DFT results

Formula & Space group & System & Method & Mean distance from Pd to its 7 nearest neighbours [Å] \\
\hline
CoPdB2 & Pmc21 & 1 + 1 superlattice & PBEsol & 2.276 \\